Simulation summary

Within r²SCAN molecular dynamics, the recoil ejection of H from the surface of rearranged form of amorphous SiO2 with OH (1.45 nm² slab at 0 K, outermost H with 1 bond to substrate O, launched at 7.065 eV along the outward normal, single run) (remark: a learned potential made the glass) is found to have an increase in potential energy at t = 1.51 fs of 1.23 eV, an increase in potential energy at t = 3.28 fs of 3.43 eV, an increase in potential energy at t = 6.06 fs of 4.92 eV, an increase in potential energy at t = 11.09 fs of 5.41 eV and an increase in potential energy at t = 18.79 fs of 5.63 eV. Within LAK on r²SCAN geometries, an In atom (bonded to 4 O and 1 H; to 5 O without the defect; 2.00 Å from the defect) at an O vacancy holding two H (charge +2; as one H on metal and a hydroxyl; the missing O was bonded to 4 In; nearest metals In at 2.3 Å, In at 2.3 Å, In at 2.3 Å, In at 2.6 Å and Ga at 3.6 Å) in low-density non-crystalline InGaZnO4 (mass density 5.53 g/cm³) (remark: such values missed their lab check, which had only other elements; a learned potential made the glass) is found to have a ¹¹⁵In C_Q of -209 MHz.